DFT results

With r²SCAN+rVV10, we obtain for a titanium dopant on a cadmium site in CdP2 (Pna2_1, #33) (1 in 8) a total spin magnetic moment of the cell of 2 Bohr magnetons and a maximum atom-resolved spin moment of 1.365 Bohr magnetons.
Calculations on the neutral niobium vacancy in NbV5Mo2 (I4/mmm, #139) (32-atom cell, from the pure elements) with r²SCAN+SOC yield an E_f of 2.8 eV.
Calculations on a phosphorus dopant on an oxygen site (site 4 of 4) in LiInW2O8 (C2/c, #15) (1 in 32) with vdW-DF-C09 yield a total spin magnetic moment of the cell of 1 Bohr magnetons and a maximum atom-resolved spin moment of 0.565 Bohr magnetons.
Calculations on Nb2VS6 (P-31m, #162) with PBEsol (remark: doubtful: it includes the strain energy of another functional's geometry) yield a formation energy referenced to the P-3m1 phases of VS2 and NbS2 of 27.16 meV/atom.
With r2SCAN, we obtain for a neutral Pd vacancy in Ti2PdN (R-3m) (28-atom cell) (remark: doubtful: the average over energy may be far from the value at the Fermi level itself, and can even change the other way) an electronic density of states near the Fermi level (within about 0.4 eV) of 0.659 states/eV per atom.
With HSE06+D3, we obtain for a sheet of ZrOTe (P4/nmm) (1 layer) a CBM effective mass of 1.12 m₀.
Calculations on a neutral Al-on-Nb antisite (next to 1 Al, 3 Nb and 12 V) in Nb3V8Al (P3m1) (36-atom cell, from the pure elements) with HSE06 (remark: doubtful: it includes the strain energy of another functional's geometry) yield an E_f of 0.3 eV.
Calculations on a (110)-oriented ordered Hf0.5Ti0.5Ge2 surface (C2/m, #12) (8.9 Å film) with r2SCAN yield an electronic density of states near the Fermi level (within about 0.2 eV) of 0.510 states/eV per atom.
With r2SCAN, we obtain for the neutral selenium vacancy (site 5 of 6) in Na2In2GeSe6 (Cc, #9) (44-atom cell, from the pure elements) an E_f of 2.3 eV.
Calculations on CeIr2Sn2 (P4/nmm) with PBEsol+SOC yield an electronic density of states near the Fermi level (within about 0.2 eV) of 1.567 states/eV per atom, a maximum atom-resolved spin moment of 0.525 Bohr magnetons and a maximum on-site orbital magnetic moment (absolute value) of 0.511 Bohr magnetons.
Calculations on a magnesium dopant on a cobalt site in Ta2Co (I4/mcm, #140) (1 in 8) with r²SCAN+rVV10 yield a ΔE_sub of 3.1 eV.
With rev-vdW-DF2, we obtain for a neutral Si vacancy in BaSi2 (P4332) (24-atom cell, Si-rich) (remark: doubtful: it includes the strain energy of another functional's geometry) an E_f of 1.0 eV.
Calculations on Na2InRhSe4 (P2/m, #10) with PBEsol+DMFT yield a calculated band gap of 0.7 eV.
With rVV10, we obtain for SbSe2 (R-3m) a cell volume per atom of 27 A^3/atom.
With PBEsol, we obtain for BaIr4In6 (I-42m) an electronic density of states near the Fermi level (within about 0.4 eV) of 0.669 states/eV per atom, a Voigt–Reuss–Hill shear modulus of 33.56 GPa, a Young's modulus (Voigt–Reuss–Hill average) of 91.52 GPa, an elastic constant C11 of 151.4 GPa, an elastic constant C12 of 87.47 GPa and an elastic constant C13 of 90.93 GPa.
Calculations on a (10-10)-oriented TaMo5 surface (P-3m1, #164) (11.6 Å film) with PBEsol yield an electronic density of states near the Fermi level (within about 0.2 eV) of 0.733 states/eV per atom.
With r2SCAN, we obtain for the neutral oxygen vacancy (site 1 of 3) in theta-Al2O3 (30-atom cell) a mean outward relaxation of the nearest neighbours around the defect of -0.070 angstrom and a maximum atomic displacement in the host lattice of 0.141 angstrom.
Calculations on RuNi4Al5 (P4/m) with MACE-MPA-0 (machine-learned potential) yield an incompressibility of 173 GPa.
With r2SCAN, we obtain for the neutral copper vacancy (site 1 of 2) in Ti2RhPtCu2Al2 (P-4m2, #115) (32-atom cell) a mean outward relaxation of the nearest neighbours around the defect of -0.061 angstrom and a maximum atomic displacement in the host lattice of 0.122 angstrom.
With PBEsol, we obtain for Nb substituting for Mo in WMo2Cr (P4/mmm) (1 in 16) an electronic density of states near the Fermi level (within about 0.4 eV) of 0.695 states/eV per atom.
With HISS, we obtain for a (101)-oriented Hf5Ru4Ni surface (P4/mmm, #123) (12.5 Å film) a calculated band gap of 0.0 eV.
With HSE06, we obtain for the neutral tantalum vacancy (next to 8 Ta) in ordered TiTa2.5Nb0.5 (I4/mmm, #139) (32-atom cell) an electronic density of states near the Fermi level (within about 0.4 eV) of 1.133 states/eV per atom.
Calculations on Hf2NbTe6 (C2/m, #12) with optB88-vdW yield an electronic density of states near the Fermi level (within about 0.4 eV) of 0.506 states/eV per atom.
Calculations on neutral copper on the germanium site in CuTiGe (P6_3mc, #186) (36-atom cell, from the pure elements) with SOGGA (remark: doubtful: it includes the strain energy of another functional's geometry) yield an E_f of 1.3 eV.